## Br2F2RbSc (space group #123)
DFT (PBEsol) results
maximum zone-centre phonon frequency ω_max of the modelled cell: 548.7 cm-1

## cubic antiperovskite GeOSr3
DFT (PBEsol) results
maximum zone-centre phonon frequency ω_max of the modelled cell: 359.3 cm-1